## ordered Mg0.2Cd0.8S0.4Te0.6 [R3m], (11-20) slab, 6.6 Å thick film
HSE results
calculated E_gap: 2.47 eV

## GaMoO4F [P4/nmm]
HSEsol results
calculated E_gap: 4.40 eV

## ordered Ta0.375Nb0.625 [P4/mmm]
v2-sregTM results
calculated E_gap: 0.00 eV

## Zr2Ti2Zn2GaSi [C222]
AM05 results
calculated E_gap: 0.00 eV

## Hf3Co2Si3 (hafnium cobalt silicide) [Cmcm]
GGA-PBEsol results
calculated E_gap: 0.00 eV

## Li2O [Pnma], (010) surface, 4.6 Å film
HSE results
calculated E_gap: 3.68 eV
lab value: bulk Li2O (Fm-3m): band gap = 8.0 eV (single crystal)

## CaBi2O4 [C2/m], (110) surface, 13.3 Å film
SOGGA results
calculated E_gap: 2.08 eV

## RbSrCl3 [Pnma], (001) surface, 3.8 Å film
HISS results
calculated E_gap: 5.91 eV

## YScSb2 (yttrium scandium antimonide) [P-3m1]
LDA results
calculated E_gap: 0.00 eV

## Ti3MoRh2 [P-3m1], (10-10) surface, 11.3 Å film
r²SCAN results
calculated E_gap: 0.00 eV

## IrInO4 [I41md], (110) surface, 7.0 Å film
r²SCAN results
calculated E_gap: 0.00 eV

## In2Al2P3As [P3m1], (11-20) surface, 6.1 Å film
GGA-PBEsol results
calculated E_gap: 1.10 eV

## ordered Cs0.5K0.5AlTe2 [C2]
MGGAC results
calculated E_gap: 2.80 eV

## Zr2SnMo3Se12 (zirconium tin molybdenum selenide) [P312]
rev-vdW-DF2 results
calculated E_gap: 0.00 eV

## intermetallic Ir4Al [I4/m], (101) slab, 9.7 Å thick film
HSE results
calculated E_gap: 0.00 eV

## Pt4Sn [I4/m], (101) surface, 10.2 Å film
r2SCAN+SOC results
calculated E_gap: 0.00 eV

## Hg2SeTe [P-4m2], (100) surface, 20.2 Å film
HSE results
calculated E_gap: 0.46 eV

## SrCaHgP2 (strontium calcium mercury phosphide) [Cmc21], (110) slab, 12.3 Å thick film
vdW-DF-C09 results
calculated E_gap: 0.92 eV

## Cu4MnTe4 [I-42m], (001) surface, 17.7 Å film
HSE results
calculated E_gap: 0.00 eV

## ordered Mg2TiSi0.5Ge0.5N4 [Pm]
DD-RSH-CAM results
calculated E_gap: 4.68 eV

## BaCa2Br6 (barium calcium bromide) [P-31m], (11-20) slab, 7.4 Å thick film
WC results
calculated E_gap: 4.36 eV

## BaIrRhB2 (barium iridium rhodium boride) [I-4m2]
LDA results
calculated E_gap: 0.00 eV

## Mg4BiSbP2O12 [Amm2]
HSE results
calculated E_gap: 4.70 eV

## WRuPdSi3 (tungsten ruthenium palladium silicide) [Pmm2]
PBEsol+DMFT results
calculated E_gap: 0.00 eV

## SrCuGa2Al [I-4m2], (100) surface, 6.3 Å film
HSE results
calculated E_gap: 0.00 eV

## ordered Hg0.5Zn0.5S, (100) surface slab, film thickness ~10 Å, plane indexed on the ordered lattice, Te replacing the outermost S atoms
HSE results
calculated E_gap: 2.20 eV

## intermetallic NbIr2 [I41/amd], (101) slab, 7.7 Å thick film
LDA results
calculated E_gap: 0.00 eV

## intermetallic BaCu2Al, (10-10) surface slab, film thickness ~7 Å, plane indexed on the ordered lattice, Au replacing the outermost Cu atoms
HSE12s results
calculated E_gap: 0.00 eV

## Ca2GaGeAs [P21/m]
HSE12 results
calculated E_gap: 0.45 eV

## LaNi2GeSb [P4/nmm], (110) surface, 6.4 Å film
HSE results
calculated E_gap: 0.00 eV

## intermetallic Mg4AuZn3 [R-3m], (10-10) slab, 6.6 Å thick film
LDA results
calculated E_gap: 0.00 eV

## HfCuZn [P-62m], (10-10) surface, 17.5 Å film
GGA-PBEsol results
calculated E_gap: 0.00 eV